N12-SX run on VSi4C5 (P3m1) finished: computed band gap = 0.00 eV
vdW-DF-cx run on ZrMgNa2Se4 (P2/m), -0.5% biaxial strain in the (010) plane finished: computed smallest direct gap = 0.685 eV
DFT (PBEsol) run on HfBaAs2O8 (C2/m) finished: computed band gap = 4.07 eV
DFT (PBEsol) run on Zr3MoC2N2 (P-6m2) finished: volume = 11.5 Å³ per atom
DFT (PBEsol) run on ZrTi2WC4 (R3m) finished: elastic constant C33 = 516.1 GPa, elastic constant C44 = 216.6 GPa, Poisson's ratio (Hill average) = 0.215, longitudinal speed of sound in a polycrystal = 8.237 km/s, transverse speed of sound in a polycrystal = 4.965 km/s, elastic Debye temperature = 743.4 K
HLE17 run on HgTiSe2 (R3m), on the lattice of ZrHgSe2 (remark: doubtful: the gap is so narrow that the bands may be crossed or inverted) finished: computed smallest direct gap = 0.277 eV
HLE17 run on LiTaIrAl (F-43m), +1.5% biaxial strain in the (001) plane finished: computed smallest direct gap = 0.797 eV
DFT (r2SCAN) run on Sr2CaGaN3 (P4/mmm), +5.4% shear strain between [110] and [001] finished: energy relative to the unstrained cell = 5.480 meV/atom, shear stress = 1.775 GPa